Computed values

[optB88-vdW on rev-vdW-DF2 geometries] Co(0001) (clean surface), ordered monolayer of the thiol C4H10S (R-SH → RS* + ½ H2, R = butyl), 3.81 molecules per square nanometre, with 1 in the computational cell (remark: not checked against measurements; uncertain by about 0.2 μB): change in spin moment of the ferromagnetic slab upon adsorption = -0.6 μB per molecule